Simulation summary

AlN(10-10) with a single F on each outermost Al and a single H on each outermost N, recoil ejection of Al from the surface, single trajectory, Al bonded to 4 N atoms of the slab and 2.45 Å lower than the highest atom, given 23.61 eV of kinetic energy along the outward normal, 0.93 nm² supercell, T = 0 K by r2SCAN molecular dynamics -> m(Al) within the atomic spheres at t = 91.17 fs 0.07 μ_B
initially clean Al(111) with 10.9 O atoms added per nm², recoil ejection of Al from the surface, one trajectory following a 9.519 eV push of Al directly away from the surface along its normal, 9 Al-Al and 3 Al-O bonds holding it, 0.68 Å beneath the uppermost atom, 0.83 nm² cell at 0 K by r2SCAN molecular dynamics -> m(Al) within the atomic spheres at t = 6.62 fs 0.00 μ_B, m(Al) within the atomic spheres at t = 13.46 fs 0.00 μ_B, m(Al) within the atomic spheres at t = 19.24 fs 0.20 μ_B, m(Al) within the atomic spheres at t = 26.53 fs 0.18 μ_B, m(Al) within the atomic spheres at t = 33.54 fs 0.00 μ_B, m(Al) within the atomic spheres at t = 43.32 fs 0.00 μ_B